| Crystal | Space group | Case | Method | Result |
|---|---|---|---|---|
| monoclinic Sr3Cu2Ga4 | C2/m | (100) surface plane, Sr termination above Ga | r2SCAN meta-GGA | WF 2.72 eV |
| Ba3Hf2O7 | I4/mmm | F on O's site, site 4e at 0 0 0.31, in the growth that favours it most | r²SCAN with HSE06 band edges | formation energy with the Fermi level at midgap -1.00 eV |